Computed values

Calculations on a surface Zr atom (bonded to 6 O, and to O of the adsorbate; 1.1 Å below the adsorbate-free surface's top heavy atom) beside intact adsorbed SiMe3(OMe) on bare monoclinic ZrO2(-111) (coverage 0.75 per nm²) with r2SCAN ΔSCF on r2SCAN+rVV10 geometries (remark: its lab check passed, but had no case like this; at best metastable, as a reacted form is lower; less sure for a transition metal in a compound) yield a Zr 3d5/2 CLS relative to the substrate component of 0.28 eV, an initial-state Zr 3d5/2 chemical shift referenced to the substrate signal of 0.26 eV and a final-state relaxation term in BE(Zr 3d5/2) − BE(substrate Zr 3d5/2) of 0.02 eV.